Computed values

We ran DFT (r2SCAN) on InAu3Mg4 (R-3m) and found that its density ρ is 9.04 g/cm^3, its signed distance to the hull of all other phases (positive above) is 40 meV atom⁻¹, its cohesion energy is 2.91 eV atom⁻¹ and its DOS(E_F) is 0.27 per eV per atom.

We ran DFT (r2SCAN) on a hydrogen interstitial defect in GaV4C3 (P63/mmc) and found that its binding energy of an extra hydrogen atom to the host lattice is -0.75 eV, its partial atomic volume of a single added H atom is 3.2 Å³ and its change in total cell magnetisation on addition of one hydrogen atom is 0.00 μB.

We ran r2SCAN+rVV10 on Ni3B (031) (Pnma) (no spin) and found that its work function φ is 5.20 eV.

When CdTeO4 (P2/c) is calculated with hybrid DFT (HSE06), the computed E_g (direct) is 2.86 eV, the computed band gap with SOC is 2.46 eV, the density ρ is 6.58 g/cm^3 and the signed distance to the hull of all other phases (positive above) is 21 meV atom⁻¹.